Q: What does r2SCAN+rVV10 give for Ho5CoBi2 [#62]?
A: The density is 10.26 g/cm³, the energy above competing phases is -22 meV/atom and the states at Fermi level is 0.60 per eV per atom.

Task: estimate the r2SCAN+rVV10 result for Li2In2SiS6 [#9].
Answer: energy of formation -1.04 eV/atom

Q: What does r2SCAN+U give for Ba8Mn8O23 [#38]?
A: The density is 5.91 g/cm³ and the energy above competing phases is -4 meV/atom.

Q: What does r2SCAN give for the (100) surface of Y3Al [Pm-3m] (remark: on the Y side of (100), with the saddle 0.41 eV below the gas)?
A: The barrier to splitting gaseous NH3 in r2SCAN is 0.00 eV.

Task: estimate the the study of a defect (r2SCAN+rVV10, against HSE06's band edges, with one trapped carrier's self-interaction removed) result for Ag on Cd's site in Mg2CdSeS2 [Cmc21].
Answer: defect's formation energy in mid-gap, under the growth that favours it 0.63 eV

Task: estimate the r2SCAN+rVV10 result for the (10-12) surface plane of AlZr4N3 [#194].
Answer: surface energy 2.25 J/m2

Q: What does HSE06+D3 give for Bi2WO4(TeO3)2 [#15]?
A: The energy of formation is -1.41 eV/atom.

Q: What does G0W0@r2SCAN give for CsBiHgTe3 [#63] (atoms: as cut, against: water)?
A: The calculated band gap by G0W0 is 1.22 eV.

Task: estimate the r2SCAN result for beta-tantalum oxynitride [#14].
Answer: energy of formation -2.18 eV/atom

Task: estimate the r2SCAN result for the (11-20) surface plane of Cd5Te4Se [#156].
Answer: surface energy 0.23 J/m2

Task: estimate the HSE06 result for BaSrGdBiO6 [#2].
Answer: calculated least direct gap 3.85 eV

Q: What does r2SCAN give for the (30-31) surface plane of Pd7B3 [#186]?
A: The surface energy is 1.69 J/m2.

Task: estimate the r2SCANh result for Ga3O3(AsO4) [R3m].
Answer: calculated least direct gap 4.57 eV, calculated band gap with spin-orbit coupling 4.47 eV, density 5.22 g/cm³ and energy above competing phases 16 meV/atom

Q: What does r2SCAN+rVV10 give for the (011) surface of Na2Sn2Se3 [P21/c]?
A: The surface energy is 0.38 J/m2.

Task: estimate the r2SCANh result for Sr16SnGe7O32 [#1].
Answer: net moment 0.00 μB/atom

Task: estimate the r2SCAN result for Bi2O2(TeO3) [Aem2].
Answer: electrons' distance to the next band at their edge 0.91 eV, holes' least distance to the next band, among the states near their edge 0.19 eV, hole mass in the lightest direction 1.39 mₑ, hole mass in the heaviest direction 4.65 mₑ, distance from the holes' edge to the other spin's 0.00 eV and holes' distance to the next band at their edge 0.29 eV